First-principles data

The reaction O-AlMe(OiPr)* + O → O-AlMe(OCMe2)* + OH (hydrogen abstraction by a radical; following O-H* + AlMe2(OiPr) → O-AlMe(OiPr)* + CH4; the grafted Al is bonded to one O and one OH of the surface) on OH-terminated α-cristobalite SiO2(101), 4.9 single SiOH/nm² (1.63 nm² surface cell) was studied in HSE06-D3(BJ)//r²SCAN+rVV10 (remark: not checked against measurements), where its energy of the separated products relative to the separated reactants equals -0.39 eV. Within r²SCAN+rVV10//rev-vdW-DF2, the reaction CHC* → C2* + H* on Mo(321) (remark: not checked against measurements) is found to have a reaction energy at infinite separation of the adsorbed species of -0.31 eV. Within optB88-vdW//rev-vdW-DF2, the reaction OOH* → OH* + O* on Ru(0001) (remark: not checked against measurements; a bond is so stretched that an adsorbate may be little more than its pieces) is found to have a reaction energy at infinite separation of the adsorbed species of -3.74 eV. The reaction butanal → butanal* (bound by its C and its O) on amorphous TiO2 surface bearing 4.1 OH groups per nm² (1.46 nm² supercell) was studied in optB88-vdW//r²SCAN+rVV10 (remark: not checked against measurements; one patch of a glass that a learned potential made), where its reaction energy from the separated reactants to the adsorbed products equals -0.75 eV. the reaction RhCp(CO)* → Rh(Cp)* + CO* on Rh(211) was studied in r²SCAN+rVV10//rev-vdW-DF2 (remark: this method puts whole depositions too far uphill; the slab's lower magnetic state isn't used), where its reaction energy at infinite separation of the adsorbed species equals -0.14 eV. Within RPBE//rev-vdW-DF2, the reaction SiH3CH3* → SiH2CH3* + H* on W(110) (remark: not checked against measurements) is found to have a reaction energy at infinite separation of the adsorbed species of -0.36 eV. the surface reaction CH2CHCH2(ads) + O(ads) → CH2CCH2(ads) + OH(ads) on Ir(211) was studied in r²SCAN+rVV10//rev-vdW-DF2 (remark: not checked against measurements), where its reaction energy at infinite separation of the adsorbed species equals 0.42 eV.